DFT results

At the DFT-r2SCAN level, MnP-type PdSi (Pnma) shows an intraband plasma frequency of 5.45 eV, an rms band velocity at the Fermi level of 8.29 ×10⁵ m/s, a bulk resistivity × electron mean free path of 14.2 ×10⁻¹⁶ Ω m², a minimum plasma frequency of 5.02 eV, a ħω_p (max) of 6.02 eV and a best-axis ρλ of 11.3 ×10⁻¹⁶ Ω m².
At the DFT-HSE06 level, monoclinic Ba2VF6 (P21/c) shows a largest unsigned sphere-projected magnetic moment among vanadium sites of 2.23 Bohr magnetons.
According to r²SCAN+U, monoclinic BaTmFe4O7 (P21) has a bulk modulus B of 121 GPa.
At the DFT-r2SCAN level, tetragonal Rh2TiAl (I4/mmm) shows a reflectance dip wavelength of 640 nm and a dip reflectivity R_dip of 47 %.
According to r²SCAN + spin-orbit coupling, tetragonal Fe6RhIr (P4/mmm) has a magnetocrystalline anisotropy energy per unit volume of -2.28 MJ/m³, a magnetic anisotropy energy (MAE) of -0.24 meV per magnetic atom and a spin magnetisation of 2.20 T.
According to r²SCAN+rVV10, tetragonal Ba2RuPtP (P4/nmm) has a shortest Ru–P bond length of 2.37 Å and a shortest Ba–Pt bond length of 3.01 Å.
According to DFT-r2SCAN, orthorhombic RhPdB (Fdd2) has a bulk resistivity times mean free path along the axis where the product is largest of 20.8 ×10⁻¹⁶ Ω m².
At the r²SCAN+rVV10 level, triclinic ZnSb2F12 (P-1) shows an electron effective mass of 0.68 m_0.